{"compound": "the gas-phase dissociative electron attachment e⁻ + GaH2Et → GaH2⁻ + C2H5", "method": "r2SCAN-D4//ωB97X-D3(BJ)", "remark": "not checked against measurements", "thermochemical threshold energy at 0 K [eV]": 1.64}
{"compound": "the gas-phase dissociative electron attachment e⁻ + SbF2Br → SbF2 + Br⁻", "method": "CCSD(T)//ωB97X-D3(BJ)", "remark": "not checked against measurements", "thermochemical threshold energy at 0 K [eV]": -0.25}
{"compound": "the gas-phase dissociative electron attachment e⁻ + CH3OO → OCH3 + O⁻", "system": "parent molecule: methylperoxyl radical", "method": "ωB97M-V//ωB97X-D3(BJ)", "remark": "not checked against measurements", "thermochemical threshold energy at 0 K [eV]": 1.16}
{"compound": "electron-impact cracking of ReO₃(OH) gas to ReO₂(OH)⁺ + O + 2e⁻", "method": "r2SCAN-D4//ωB97X-D3(BJ)", "remark": "not checked against measurements", "thermochemical threshold energy at 0 K [eV]": 15.58}
{"compound": "the gas-phase dissociative ionization e⁻ + WH2F2 → WHF2⁺ + H + 2 e⁻", "method": "B2GP-PLYP-D3(BJ)//ωB97X-D3(BJ)", "remark": "not checked against measurements; a ground state's spin is unsure", "thermochemical threshold energy at 0 K [eV]": 11.07}
{"compound": "reaction SnF₄(OH₂)(g) + e⁻ → SnF₃(OH₂)(g) + F⁻(g)", "method": "B2GP-PLYP-D3(BJ)//ωB97X-D3(BJ)", "remark": "not checked against measurements", "thermochemical threshold energy at 0 K [eV]": 1.33}
{"compound": "the gas-phase ion-pair formation e⁻ + Ge(CH2SiMe3)Cl3 → GeCl3⁻ + CH2SiMe3⁺ (rearranged) + e⁻", "method": "B2GP-PLYP-D3(BJ)//ωB97X-D3(BJ)", "remark": "not checked against measurements", "thermochemical threshold energy at 0 K [eV]": 6.12}
{"compound": "process BiF₃(g) + e⁻ → BiF₂(g) + F⁺(g) + 2e⁻", "method": "B2GP-PLYP-D3(BJ)//ωB97X-D3(BJ)", "remark": "not checked against measurements", "thermochemical threshold energy at 0 K [eV]": 21.75}
{"compound": "BBr₂⁻ formation by electron attachment to gas-phase BFBr₂ with loss of a neutral fluorine atom", "method": "ωB97M-V//ωB97X-D3(BJ)", "remark": "not checked against measurements", "thermochemical threshold energy at 0 K [eV]": 5.42}
{"compound": "the gas-phase dissociative electron attachment e⁻ + AsH2(NCO) → AsH2 + NCO⁻", "method": "r2SCAN-D4//ωB97X-D3(BJ)", "remark": "not checked against measurements", "thermochemical threshold energy at 0 K [eV]": -0.31}
{"compound": "the gas-phase dissociative electron attachment e⁻ + W(NH2)3 → W(NH2)2⁻ + NH2", "method": "r2SCAN-D4//ωB97X-D3(BJ)", "remark": "not checked against measurements", "thermochemical threshold energy at 0 K [eV]": 3.57}
{"compound": "the gas-phase dissociative ionization e⁻ + ICl → I⁺ + Cl + 2 e⁻", "method": "CCSD(T)//ωB97X-D3(BJ)", "remark": "not checked against measurements", "thermochemical threshold energy at 0 K [eV]": 12.29}